Formula  Symmetry  System  Functional  Remark  Result  experiment
BaFe2O3(OH)2·9H2O  P-1  -  r2SCAN+U+rVV10  -  maximum local moment m_max 3.69 Bohr magnetons; volume magnetization μ_0M 0.00 T; ferromagnetic stabilization energy relative to the lowest competing magnetic order -240 meV per magnetic atom  -
InZr2SiN5  P4/nmm  -  DFT (r2SCAN)  -  formation energy -1.07 eV atom⁻¹  -
NO6Zr2PF6  I4_1md  start: HSE06  derived from G0W0@HSE06  -  one-shot GW bandgap correction ΔE_g on top of HSE06 3.98 eV  -
pseudobrookite TiGa2O5  -  (011) surface plane, different surface termination  DFT (r2SCAN)  may be polar  specific surface energy 1.44 J/m2  -
FeSb3O6  R3c  -  r2SCAN+U+rVV10  -  magnetic moment per atom 0.00 μB per atom  -
Ga3Co4  I4/mmm  -  DFT (r2SCAN)  the magnetic order is undecided  magnetic moment per atom 0.00 μB per atom  -
SnCoO4  R-3m  -  r2SCAN+U+rVV10  -  formation energy -1.17 eV atom⁻¹  -
CuNiO3  R3c  -  DFT (r2SCAN)  -  density ρ 6.18 g cm⁻³; energy above the lowest-energy combination of other phases 42 meV atom⁻¹; cohesive energy 4.23 eV atom⁻¹  -
Rb4Pb3Sn  I-4  -  r2SCAN+rVV10  -  average volume per atom 42.1 Å³/atom  -
Mo2Y2O7  I4_1/a  -  r2SCAN+U  -  formation energy -2.96 eV atom⁻¹  -
PtMnGe  Pnma  -  DFT (r2SCAN)  -  elastic shear modulus 35 GPa; tensile modulus 96 GPa  -
YMgGaO4  Pnma  -  DFT (r2SCAN)  -  magnetic moment per atom 0.00 μB per atom  -
mackinawite (FeS)  -  double counting: fixed, bands: r2scan, kelvin: 600  r2SCAN+DMFT at 600 K with a fixed double counting, paramagnetic  -  paramagnetic DMFT band gap 0.0 eV; maximum single-axis long-lived local moment of the paramagnetic phase from DMFT 0.76 Bohr magnetons; largest equal-time local moment ⟨m_z²⟩^(1/2) from dynamical mean-field theory (DMFT) 2.09 Bohr magnetons  FeS (P-62c): band gap 0.1 eV (p-type)
BaNi2Fe8O19Te2  R3  -  r2SCAN+U+rVV10  -  maximum local moment m_max 3.94 Bohr magnetons; volume magnetization μ_0M 0.00 T; ferromagnetic stabilization energy relative to the lowest competing magnetic order -212 meV per magnetic atom  -
CaZrSe3  P21/m  -  DFT (r2SCAN)  -  formation energy -1.82 eV atom⁻¹  -
ilmenite-type SnZnO3  R-3  -  AFQMC on cohesion (against r2SCAN)  -  AFQMC correction to the cohesive energy 0.02 eV atom⁻¹  -